First-principles data

At the PBEsol level, LiMg2Mn3O8 (R3m) shows a density of electronic states g(E) within roughly 0.4 eV on either side of the Fermi level of 0.223 states/eV per atom and a max. atomic spin moment ms of 2.493 μ_B.